Relaxed structures from a DFT study of the recoil ejection of Al from the surface of initially bare Al(110), then modified (added O: 6.7 per nm²)

They can include metastable forms, forms that only their symmetry keeps from distorting, and reference structures, such as a clean host or a free molecule. Many lattices were held, and may come from another functional. Learned potentials proposed many of the starting structures, and made any amorphous part.

A slab (64 Al and 6 O atoms), relaxed in r2SCAN with the first 24 atoms held:
70
Lattice="11.281 0 0 0 7.9769 0 0 0 26.5" pbc="T T F"
Al 1.41 1.994 2
Al 4.23 1.994 2
Al 7.051 1.994 2
Al 9.871 1.994 2
Al 1.41 5.983 2
Al 4.23 5.983 2
Al 7.051 5.983 2
Al 9.871 5.983 2
Al 0 0 3.41
Al 2.82 0 3.41
Al 5.641 0 3.41
Al 8.461 0 3.41
Al 0 3.988 3.41
Al 2.82 3.988 3.41
Al 5.641 3.988 3.41
Al 8.461 3.988 3.41
Al 1.41 1.994 4.82
Al 4.23 1.994 4.82
Al 7.051 1.994 4.82
Al 9.871 1.994 4.82
Al 1.41 5.983 4.82
Al 4.23 5.983 4.82
Al 7.051 5.983 4.82
Al 9.871 5.983 4.82
Al 0.004 4.001 6.246
Al 0.004 7.964 6.246
Al 5.637 0.004 6.259
Al 2.802 3.992 6.265
Al 5.637 3.984 6.259
Al 8.482 4.012 6.274
Al 2.802 7.973 6.265
Al 8.482 7.954 6.274
Al 4.213 1.994 7.697
Al 7.074 1.994 7.705
Al 9.874 1.994 7.731
Al 1.398 5.983 7.723
Al 4.219 5.983 7.694
Al 7.05 5.983 7.75
Al 1.407 1.994 7.775
Al 9.889 5.983 7.807
Al 5.652 0.045 9.124
Al 11.242 0.062 9.147
Al 5.652 3.944 9.125
Al 11.242 3.926 9.147
Al 2.816 0.031 9.218
Al 2.817 3.958 9.218
Al 8.458 4.025 9.165
Al 8.458 7.941 9.165
Al 4.195 5.983 10.39
Al 4.23 1.994 10.546
Al 7.153 1.994 10.496
Al 1.122 5.983 10.462
Al 9.853 1.994 10.677
Al 1.407 1.994 10.767
Al 9.379 5.983 10.884
Al 6.965 4.599 11.489
Al 6.965 7.367 11.49
Al 11.098 4.051 11.882
Al 11.098 7.914 11.882
Al 2.454 4.31 12.016
Al 2.455 7.655 12.017
O 4.594 1.994 12.281
Al 4.751 5.983 12.936
O 6.035 4.573 13.049
O 6.035 7.392 13.048
O 3.599 4.515 13.393
O 3.599 7.45 13.394
Al 4.904 0.713 13.551
Al 4.904 3.276 13.55
O 5.137 1.995 14.686
